Computed values

1. BaMg2Ag2 (I4/mmm): r²SCAN ρ_el-ph (T = 300 K, lowest-resistivity direction) 12.76 μΩ cm, maximum-to-minimum directional resistivity ratio 1.48, phonon contribution to the resistivity at 77 K (Ziman formula, r2SCAN meta-GGA) 2.77 μΩ cm, phonon-limited (1/ρ)(dρ/dT) at T = 300 K from r2SCAN 0.35 % per K, Drude momentum relaxation time at T = 300 K calculated with r²SCAN 14.8 fs, unscreened plasma frequency ω_p from the r²SCAN functional 4.81 eV
2. Li2MgAu (F-43m): r²SCAN intrinsic resistivity at 300 K 11.8 μΩ cm
3. KNa4LiBi2 (R-3m): r2SCAN+rVV10 total magnetic moment per atom 0.00 μB/atom
4. SnBrF3 (P4/nmm): rev-vdW-DF2 volume per atom 19.9 Å³/atom